First-principles data

| compound | symmetry | case | theory | remark | result |
|---|---|---|---|---|---|
| niobium disilicide | P6222 | C–vacancy defect pair (C_{i}–V_{Nb}), in a hole beside the vacant site | PBEsol + defect scattering theory | not checked against measurements | direction-averaged residual resistivity per atomic percent in the dilute limit 82.9 μΩ cm per at.% |
| amorphous Ga-Zn mixed oxide with a molar Ga-to-Zn ratio of 1:1 | - | O atom (bonded to 2 Ga and 1 Zn at 1.77 to 2.14 Å), defect-free, quenched sample 4 | r2SCAN with semicore states | such values missed their lab check; a learned potential made the glass | ¹⁷O QCC (C_Q) -5.04 MHz |
| gaseous Ru(Me-amd)2(CO)2 | - | name: dicarbonylbis(N,N'-dimethylacetamidinato)ruthenium | G0W0@ωB97X-D3(BJ)//ωB97X-D3(BJ) | not checked against measurements | binding energy of occupied level 19, counted from the highest, with levels of like energy grouped 16.1 eV; binding energy of occupied level 20, counted from the highest, with levels of like energy grouped 17.1 eV; binding energy of occupied level 21, counted from the highest, with levels of like energy grouped 18.2 eV; binding energy of occupied level 22, counted from the highest, with levels of like energy grouped 21.0 eV; binding energy of occupied level 23, counted from the highest, with levels of like energy grouped 22.8 eV; binding energy of occupied level 24, counted from the highest, with levels of like energy grouped 23.6 eV |
| amorphous phase of In-Ga-Zn-O with 2:1:3 cation stoichiometry | - | O atom (bonded to 1 In, 1 Ga and 2 Zn at 1.92 to 2.17 Å), defect-free, quenched sample 6 | LAK on r2SCAN geometries | such values missed their lab check; a learned potential made the glass | ¹⁷O QCC (C_Q) -2.37 MHz |
| cobalt disilicide | Fm-3m | fluorine atoms randomly occupying cobalt lattice sites, 5.8 per 100 lattice sites, or 17% of the Co sites | DFT (PBEsol) | many defects may have changed form on relaxing; not fully relaxed | theoretical density 4.67 g/cm^3; volume change relative to the perfect crystal with the same number of lattice sites (uncertainty at least 0.5 percentage points) 2.3 % |
| RuCl2(CO)3 adsorbed on the Ru(0001) surface precovered with 7.9 × 10^14 CO/cm² | - | 1.02 nm² cell | rev-vdW-DF2 | - | shortest bond between an Ru atom of the adsorbate and an Ru atom of the surface 2.87 angstrom; minimum adsorbate–surface C–Ru distance 2.13 angstrom; minimum adsorbate–surface O–Ru distance 2.15 angstrom; minimum adsorbate–surface Cl–Ru distance 2.41 angstrom; length of the longest Ru-C bond within the adsorbed species 1.95 angstrom; length of the longest C-O bond within the adsorbed species 1.25 angstrom |
| reaction IrCp(CO)2* → Ir(CO)2* + (Cp)* on Ir(211) precovered with 1.6 (Cp) per nm² | - | 1.82 nm² cell | r2SCAN+rVV10//rev-vdW-DF2 | the same calculation in rev-vdW-DF2 missed its lab check on clean surfaces' barriers; no saddle, and the path may rise further | maximum energy along the proposed reaction path, relative to the adsorbed reactant 0.11 eV; top of the proposed energy profile, with the gas-phase reactant as the zero of energy -5.05 eV |
| gallium nitride | - | interstitial Rh atom, charge +2, spin 1/2, about Cs symmetry, nucleus: Ga with 4 N at 1.92 to 1.96 Å, 3.88 Å from the atom with the most spin | r2SCAN on HSE06 geometries | the isotropic part lacks core polarization; in a test radical the isotropic part was over 25% off the all-electron value | ⁶⁹Ga isotropic hyperfine coupling 37.9 MHz; ⁶⁹Ga anisotropic hyperfine parameter b (A∥ = a + 2b) 4.36 MHz |
| Ge(111) capped by a monolayer of H, one on each topmost Ge | - | etch step (*Ge)Ge(OH)3 + H(g) → *Ge• + GeH(OH)3(g) (H• breaking the last Ge-Ge back bond), 1.25 nm² cell | RPBE//r2SCAN+rVV10 | not checked against measurements | net reaction energy including product desorption, relative to the separated reactants -1.40 eV; energy of the adsorbed products relative to the separated reactants, before desorption -1.21 eV; desorption energy of the gaseous reaction product -0.18 eV |
| SnS-type PbGeSSe monolayer with an upper Ge–S sublayer and a lower Pb–Se sublayer | - | relaxed from a polar start | DFT (PBEsol) | not checked against measurements | E_VBM − E_vac (top side) -5.179 eV; conduction band edge E_c relative to the vacuum level on the upper side -4.199 eV |
| V_O + 2 H near the amorphous HfO2/amorphous SiO2 interface, model 2 | - | 1.0 Å into the amorphous HfO2 from interface 1 | HISS | one site in one model; shallow levels aren't counted; the passivant doesn't stay bonded at the defect; a nearby site is lower; a lower state of another sort isn't counted | stable charge state at the VBM of amorphous HfO2 4 e; stable charge state at the CBM of amorphous HfO2 0.00 e |
| Al(CH3)3(ads) → Al(CH3)2(ads) + CH3(ads) on Br-covered Mo(321), initial Br coverage 6.3 atoms nm⁻² | - | 1.11 nm² cell | RPBE//rev-vdW-DF2 | - | transition-state energy referenced to the vapour-phase reactant 1.40 eV |